Calculated properties

tetragonal CaCo<sub>2</sub>GeP in I4mm, No. 107; r2SCAN meta-GGA; magnitude of C<sub>Q</sub>(Co) 24.1 MHz; frequency of the uppermost Co NQR line 5.05 MHz; zz component of the Ge electric-field-gradient tensor in its principal axis system 9.10 ×10²¹ V/m²; quadrupole asymmetry parameter for germanium 0.12; magnitude of C<sub>Q</sub>(Ge) 43.1 MHz; frequency of the uppermost Ge NQR line 7.18 MHz